Calculated properties

Ca₂Pd₃AuAl₄ (P4̄m2), zirconium at the calcium position, substitution level 1/8 | TM | electronic DOS in a window of about ±0.4 eV centered on the Fermi energy: 0.532 states/eV per atom